Calculated properties

Formula	Symmetry	Theory	Result
trigonal Ga₂AlAsSb₂	#156	PET-OMAD-S (machine-learned potential)	c44 25.66 GPa; ν_H 0.272; calculated Vickers hardness (empirical relation) 4.315 GPa; longitudinal wave velocity of the polycrystalline aggregate 4.270 km s⁻¹; isotropic aggregate V_S 2.388 km s⁻¹; Debye temperature from elastic constants 264.5 K
hexagonal AlVC₂	#186	MACE-MPA-0 (machine-learned potential)	c44 69.59 GPa
Zn2SeTe	P-4m2	r2SCAN meta-GGA	c44 36.47 GPa; ν_H 0.292; longitudinal wave velocity of the polycrystalline aggregate 4.118 km s⁻¹; isotropic aggregate V_S 2.231 km s⁻¹; Debye temperature from elastic constants 251.5 K
ZrWN2	P-6	PET-MAD-S 1.6 (machine-learned potential)	c44 169.0 GPa; highest Γ-point phonon frequency of the simulation cell 705.0 cm-1; ν_H 0.272; longitudinal wave velocity of the polycrystalline aggregate 6.731 km s⁻¹; isotropic aggregate V_S 3.764 km s⁻¹; Debye temperature from elastic constants 548.4 K
tetragonal Mn₂ZnAl	#123	PET-OMat-S (machine-learned potential)	c44 106.4 GPa; ν_H 0.185; longitudinal wave velocity of the polycrystalline aggregate 5.816 km s⁻¹; isotropic aggregate V_S 3.616 km s⁻¹; Debye temperature from elastic constants 500.2 K
ZrTe	P-6m2	PET-MAD-S 1.6 (machine-learned potential)	c44 85.75 GPa
trigonal ordered In₀.₇₅Ga₀.₂₅Se	#156	PET-OMat-S+D3(BJ) (machine-learned potential)	c44 7.16 GPa; ν_H 0.292
InBNP	R3m	DFT (PBE)	c44 52.26 GPa; ν_H 0.254; longitudinal wave velocity of the polycrystalline aggregate 6.660 km s⁻¹; isotropic aggregate V_S 3.825 km s⁻¹; Debye temperature from elastic constants 522.9 K